DFT results

ReOF₂, neutral Re vacancy in a sheet, periodic cell with 32 atoms by HSE06 => theoretical max. energy gap near EF 0.444 eV